First-principles data

Within r2SCAN+rVV10, the reaction Ta-O + H2O → Ta-OH + H-O of one molecule with one Ta-O bond in Ta2O5 glass (at one 1.92 Å bond picked for a low product, with the attacked Ta bonded to 6 O, and the leaving O to 2 Ta at an angle of 143° to the bond, at the transition state) (remark: a learned potential made the glass; the attacked bond doesn't fully break) is found to have an atoms-in-molecules (AIM) charge on the Ta undergoing attack of 2.99 e, a Bader charge of the leaving oxygen of -1.26 e, a Bader charge q of the O from the incoming molecule of -1.23 e and a Bader charge on the transferred H atom of 0.62 e. The reaction Ta-N + HF → Ta-F + H-N of one molecule with one Ta-N bond in Ta3N5 glass (at one 2.16 Å bond picked as typical, with the attacked Ta bonded to 7 N, and the leaving N to 4 Ta at angles of 101°, 102° and 138° to the bond, before the molecule comes) was studied in r2SCAN+rVV10 (remark: a learned potential made the glass), where its atoms-in-molecules (AIM) charge on the Ta undergoing attack equals 2.65 e and its Bader charge of the leaving nitrogen equals -1.54 e.